First-principles data

r2SCAN predicts that TiBiSe2 [P-6m2, hexagonal] has a N(E) within ~0.4 eV of E_F of 0.370 states/eV per atom, a spin polarisation of the electronic states near the Fermi level of 26.71 % and a largest local magnetic moment (spin contribution) of 0.729 Bohr magnetons.
PBEsol gives a neutral O-site vacancy (site 1 of 3) in WTi3O8 [Immm, orthorhombic] (36-atom cell) a N(E) within ~0.4 eV of E_F of 0.456 states/eV per atom, a total spin moment per cell of 0.000 Bohr magnetons and a largest local magnetic moment (spin contribution) of 0.000 Bohr magnetons.
PBEsol gives a substitutional Sb impurity in bcc Fe [Im-3m, cubic] (1 in 32) a N(E) within ~0.4 eV of E_F of 0.900 states/eV per atom, a spin polarisation of the electronic states near the Fermi level of 31.09 %, a total spin moment per cell of 66.08 Bohr magnetons and a largest local magnetic moment (spin contribution) of 2.235 Bohr magnetons.
r2SCAN predicts that Ta3TiSi4 [Cmc2_1, orthorhombic] has a N(E) within ~0.4 eV of E_F of 0.476 states/eV per atom and an enthalpy of mixing ΔH_mix from the Pnma end members TiSi and TaSi of -17.13 meV atom⁻¹.